compound, space group, theory, result
Y2GaSn2, No. 71, BLYP, theoretical E_g 0.0 eV
TiMnCoGa, No. 216, PBEsol, formation energy from the elements -0.4 eV/atom